Simulation summary

Within transition-state theory on optB88-vdW//r2SCAN+rVV10, the reaction OctPO3H2 → C8H18O3P* + H* (by O-H scission, opening one of the surface's Si-N bonds; OctPO3H2 = octylphosphonic acid) on amorphous Si3N4 with 4.3 NH2 and 4.3 NH per nm² (2.33 nm² cell, gas at 10 Pa) (remark: r2SCAN+rVV10 missed its lab check on sticking probabilities; a higher saddle may lie on the way; its edge-sharing tetrahedra may be unusually reactive; one patch of a glass that a learned potential made; the product can fall back, so it assumes a further step that takes 1 s; the slab has a lower form) is found to have a log10 of the net rate per site in s⁻¹, ignoring competing reactions (150 °C) of 2.1, a log10 of the net rate per site in s⁻¹, ignoring competing reactions (250 °C) of 1.9, a log10 of the net rate per site in s⁻¹, ignoring competing reactions (350 °C) of 0.2 and a log10 of the net rate per site in s⁻¹, ignoring competing reactions (450 °C) of -2.1.

Within transition-state theory on optB88-vdW//r2SCAN+rVV10, the reaction O-H* + Mo(NMe2)4 → O-Mo(NMe2)3* + HNMe2 (Mo(NMe2)4 = tetrakis(dimethylamido)molybdenum) at a full inhibitor layer of acetic acid (bound by AcOH + OH* → C2H3O2* + H2O; 3.4 per nm²) on amorphous SiO2 with 4.1×10¹⁴ OH/cm² (surface cell area 1.45 nm², p = 10 Pa) (remark: not checked against measurements; from a constrained structure, not a true saddle; one patch of a glass that a learned potential made; the slab has a lower form; with estimated vibrations) is found to have a log10 of the net rate per site in s⁻¹, ignoring competing reactions (150 °C) of -6.1, a log10 of the net rate per site in s⁻¹, ignoring competing reactions (250 °C) of -5.9 and a log10 of the net rate per site in s⁻¹, ignoring competing reactions (350 °C) of -5.7.